Calculated properties

When aqueous [Ga(H2PO4)(H2O)5]²⁺ (octahedral, singlet, ligand bound by 1 phosphoryl O, protonated at phosphoryl O ×2; ligand, in any protonation state: phosphate) is calculated with B3LYP-D4/C-PCM with no outer waters, the bond length from Ga to the ligand's phosphoryl O is 1.910 Å, the shortest Ga–OH2 bond length is 1.988 Å and the greatest gallium–oxygen bond length to an aqua ligand is 2.031 Å.